{"compound": "ordered Sn0.5Ge0.5", "space_group": "P6_3mc", "method": "DFT (PBE)", "incompressibility [GPa]": 46}
{"compound": "Li4La4SiGe5", "space_group": "Cm", "method": "PET-MAD-S 1.6 (machine-learned potential)", "incompressibility [GPa]": 57}
{"compound": "BiSbTe3", "space_group": "P2/m", "method": "PET-OMat-S+D3(BJ) (machine-learned potential)", "incompressibility [GPa]": 36}
{"compound": "MnBi2Se2Te2", "space_group": "R-3m", "method": "PET-OMat-S+D3(BJ) (machine-learned potential)", "incompressibility [GPa]": 36}
{"compound": "Cd4TeSSe2", "space_group": "Cm", "method": "DFT (PBE)", "incompressibility [GPa]": 43}
{"compound": "HfSc3Ga2Al2", "space_group": "C2/m", "method": "MACE-MPA-0 (machine-learned potential)", "incompressibility [GPa]": 83}
{"compound": "Cd2TeS", "space_group": "P-4m2", "method": "PET-OMat-S (machine-learned potential)", "incompressibility [GPa]": 43}
{"compound": "YZrRu2Cu2", "space_group": "P3m1", "method": "PET-OMat-S (machine-learned potential)", "incompressibility [GPa]": 129}
{"compound": "PdNiGeSi", "space_group": "Pmn2_1", "method": "PET-OMat-S (machine-learned potential)", "incompressibility [GPa]": 135}
{"compound": "MgCd2HgTe4", "space_group": "Cm", "method": "DFT (PBEsol)", "incompressibility [GPa]": 40}
{"compound": "ZrSnS4", "space_group": "P2/m", "method": "PET-OMat-S+D3(BJ) (machine-learned potential)", "incompressibility [GPa]": 40}
{"compound": "Cu2InAlO4", "space_group": "C2/m", "method": "DFT (LDA)", "incompressibility [GPa]": 173}
{"compound": "SnPtS4", "space_group": "C2/m", "method": "PET-OMat-S+D3(BJ) (machine-learned potential)", "incompressibility [GPa]": 44}
{"compound": "Ag2AlInCl8", "space_group": "P-1", "method": "PBE+D3(BJ)", "incompressibility [GPa]": 20}
{"compound": "TaW2Mo2", "space_group": "I4/mmm", "method": "SevenNet-0 (machine-learned potential)", "incompressibility [GPa]": 243}
{"compound": "ScInGa2B4N8", "space_group": "C2", "method": "PET-OMat-S (machine-learned potential)", "incompressibility [GPa]": 225}
{"compound": "CuRh3", "space_group": "Pm-3m", "method": "DFT (PBEsol)", "incompressibility [GPa]": 255}
{"compound": "In6Ga4P6Sb3As", "space_group": "Pm", "method": "PET-MAD-S 1.6 (machine-learned potential)", "incompressibility [GPa]": 59}
{"compound": "Sr4Pt3AuAs4", "space_group": "P6_3/mmc", "method": "MACE-MPA-0 (machine-learned potential)", "incompressibility [GPa]": 71}
{"compound": "GaAl3B2As5P", "space_group": "Cm", "method": "PET-OMat-S (machine-learned potential)", "incompressibility [GPa]": 82}
{"compound": "Bi4SSe5", "space_group": "C2/m", "method": "DFT (LDA)", "incompressibility [GPa]": 46}
{"compound": "PdNiZn2", "space_group": "Pmmm", "method": "DFT (PBE)", "incompressibility [GPa]": 144}
{"compound": "Fe2CoCu", "space_group": "Pmmm", "method": "SevenNet-l3i5 (machine-learned potential)", "incompressibility [GPa]": 237}
{"compound": "WMoS2Se2", "space_group": "Pm", "method": "GFN1-xTB (tight binding)", "remark": "doubtful: it relaxed to a cell whose proportions differ from the given one's by over 8%", "incompressibility [GPa]": 54}